Computed values

compound & system & theory & remark & defect-induced change in the 2p binding energy of one scandium atom 5.2 Å from the center of the defect (initial-state model, relative to the perfect crystal) [eV] & defect-induced change in the 2p binding energy of one scandium atom 5.5 Å from the center of the defect (initial-state model, relative to the perfect crystal) [eV] \\
\hline
C-type Sc2O3 & F_O, charge -1 & r²SCAN & such values missed their lab check, which had only other elements & -0.86 & -0.70 \\